Simulation summary

Calculations on the $\mathrm{Cu_{Ti}}$ defect in TiTaN$_2$ [I4$_1$/amd, #141] (an ordered alloy) with RPBE on r2SCAN geometries (remark: not checked against measurements) yield a solution energy (against bulk Cu and bulk Ti) of 3.71 eV. Calculations on SiHCl3 adsorbed on Si-terminated Mo5Si3(110) with RPBE//rev-vdW-DF2 (remark: the same calculation in rev-vdW-DF2 missed its lab check) yield an adsorption energy (negative if bound) of 0.36 eV and a formation energy (against HCl(g), SiH4(g) and H2(g)) of -1.78 eV. Calculations on interstitial O at the metastable form of the coincidence interface of Si-terminated NiSi2(111) with N-terminated TiN(111) (one solute atom per 0.88 nm², matched at 7:12 surface cells, rotated by 10.9°, TiN strained by -2.8% and -2.8%) with r²SCAN (remark: not checked against measurements; an idealized interface, with no sites tried inside the TiN; the clean interface may be only metastable; a lower, rearranged form isn't counted; the fracture surfaces are metastable; a lower, rearranged form on a fracture surface isn't counted; the conductor would break within itself first) yield a free-surface segregation energy from an interstitial site in bulk NiSi2 (negative if bound) (solute on the NiSi2 fracture surface) of -1.96 eV. Calculations on fluorine substituting for oxygen in amorphous indium zinc oxide with In:Zn = 1:1 (at an O site originally bonded to Zn at 1.86 Å, Zn at 1.88 Å, In at 2.07 Å, Fermi level at the conduction band minimum, against ½F2 and ½O2) with r²SCAN (remark: a learned potential made the glass; not checked against measurements; one site in one model) yield a formation energy (charge +1) of -1.09 eV. Calculations on an O atom (bonded to 1 In, 1 Ga and 2 Zn at 1.87 to 2.60 Å) in amorphous multicomponent oxide with In, Ga and Zn cations in a mole ratio of 1:1:2 (defect-free, quenched sample 2) with r2SCAN with semicore states (remark: such values missed their lab check; a learned potential made the glass) yield a quadrupole coupling C_Q of ¹⁷O of 2.49 MHz. Calculations on an isolated pair of neutral Ag and Sn atoms (lowest electronic state found, spin-unrestricted) with scalar-relativistic r2SCAN yield a net number of unpaired spins (1.5 Å apart) of 3, a net number of unpaired spins (1.6 Å apart) of 3, a net number of unpaired spins (1.8 Å apart) of 1, a net number of unpaired spins (2 Å apart) of 1, a net number of unpaired spins (2.2 Å apart) of 1 and a net number of unpaired spins (2.4 Å apart) of 1. With PBEsol + non-self-consistent spin-orbit coupling on rescaled r2SCAN geometries, we obtain for a free-standing (100) nanofilm (thickness 0.69 nm) of TaAs [I4$_1$md, #109] (4 atomic layers, 300 K, current along [001]) (remark: not checked against measurements; very sensitive to the Fermi level) a ballistic conductance per width of 0.950 G₀/nm, a ballistic conductance per cross-sectional area of 0.107 ×10¹⁵ S/m², a ratio to the bulk's ballistic conductance per area of 5.51 and a ratio to the bulk's conductivity (at the same constant relaxation time) of 4.01. Calculations on gaseous WH2F2⁺ (doublet, cation of: difluorodihydridotungsten) with ωB97X-D3(BJ) yield a W-H distance (center to ligand) of 1.666 Å, a W-F distance (center to ligand) of 1.780 Å, a F-W-F angle of 139 degrees, a F-W-H angle of 105 degrees and a H-W-H angle of 83 degrees. With HSE06, we obtain for H_i near the a-Al$_2$O$_3$/a-In$_3$GaZn$_2$O$_8$ interface (2.8 Å into the amorphous In3GaZn2O8 from interface 1, bonded to 1 O at charge +1, bonded to 1 In + 1 Zn at charge -1) (remark: one site in one model; its depth differs with its charge; this method missed its lab check) an effective correlation energy U (charge 0) of -3.75 eV. Calculations on an O atom (bonded to 2 In and 1 Zn; to 2 In, 1 Ga and 1 Zn without the defect; 1.69 Å from the defect) at an O vacancy (charge +2; the missing O was bonded to 2 In and 2 Zn; nearest metals Zn at 1.9 Å, In at 2.2 Å, In at 2.3 Å, Zn at 2.5 Å and In at 3.6 Å) in amorphous multicomponent oxide with In, Ga and Zn cations in a mole ratio of 3:1:2 with HSE06 on r2SCAN geometries (remark: such values missed their lab check; a learned potential made the glass) yield a quadrupole coupling C_Q of ¹⁷O of -1.93 MHz. With r2SCAN+rVV10, we obtain for the short-circuited Ru(0001)/Pca2_1-Hf$_{0.5}$Zr$_{0.5}$O$_2$(111)/Ru(0001) heterostructure (6 cation planes thick, ordered alloy, hcp Ru strained to fit the film, abrupt single-domain model, polarization counted from cubic fluorite, with Si in place of all the outermost cations at its top interface, polarized away from the top interface, at the interface that the polarization points toward) (remark: not checked against measurements; the film became distorted at an interface) a distance from the film's outermost cations to the electrode's first plane of 2.79 Å, a buckling of the electrode's first plane of 0.16 Å, a Bader charge of the nearer half of the electrode of -0.78 e/nm², a mean Bader charge of the film's outermost O of -1.27 e and a greatest height of the film's O beyond its outermost cations of 0.79 Å. Calculations on cubic TaN(100) + 10.4 Cl/nm² (adsorbed on the bare surface) (0.77 nm² cell) with r2SCAN+rVV10 (remark: a rebuilt layer, which a real surface needn't reach; from a provisional projection; r2SCAN+rVV10's magnetism here may be an artefact; the slab may be too thin; the starting surface has a lower form) yield a mean ICOHP of the intact back bonds to N before the modification (surface Ta bonded to 1 Cl of the added atoms) of -4.08 eV and a mean ICOHP of the intact back bonds to N after the modification (surface Ta bonded to 1 Cl of the added atoms) of -3.88 eV.